the tetragonal InGaSb2 (100) [zincblende (110)]/trigonal selenium (10-10) interface was studied in r²SCAN+rVV10, where its work of separation W_sep equals 0.439 J/m², its shortest interfacial contact distance equals 2.37 Å and its interfacial dipole equals -0.598 eV. Within r²SCAN+rVV10, the trigonal tin disulfide (0001)/rhombohedral RbPrSe2 (10-14) interface is found to have a work of separation W_sep of 0.306 J/m², a shortest interfacial contact distance of 3.43 Å and an interfacial dipole of 0.520 eV. Within r²SCAN+rVV10, the Heusler Co2FeSi (111)/fluorite-type PtIn2 (111) interface is found to have a work of separation W_sep of 2.79 J/m², a shortest interfacial contact distance of 2.52 Å and a work function difference (Co2FeSi minus PtIn2) of 0.436 eV. the hexagonal Ta2GaC (0001)/orthorhombic V2B3 (010) interface was studied in r²SCAN+rVV10, where its work of separation W_sep equals 5.23 J/m², its shortest interfacial contact distance equals 2.55 Å and its work function difference (Ta2GaC minus V2B3) equals 1.05 eV. Within r²SCAN+rVV10, the tetragonal indium bismuthide (001)/orthorhombic AlGaN2 (010) [wurtzite (10-10)] interface (remark: this method failed a lab check: work of separation) is found to have a work of separation W_sep of 0.733 J/m². Within r²SCAN+rVV10, the tetragonal barium tritelluride (101)/hexagonal lead iodide (0001) interface is found to have a work of separation W_sep of 0.254 J/m², a shortest interfacial contact distance of 3.24 Å and an interfacial dipole of -0.493 eV. the trigonal Co2AlSi2 (11-20)/tetragonal Ga2AsP (100) [zincblende (110)] interface, lattice match 2 was studied in r²SCAN+rVV10 (remark: this method failed a lab check: work of separation), where its work of separation W_sep equals 1.86 J/m². Within r²SCAN+rVV10, P-3m1 CaMg2Bi2(0001) on P63/mmc MoTe2(0001) is found to have a work of separation W_sep of 0.385 J/m², a shortest interfacial contact distance of 3.05 Å and an interfacial dipole of -0.335 eV.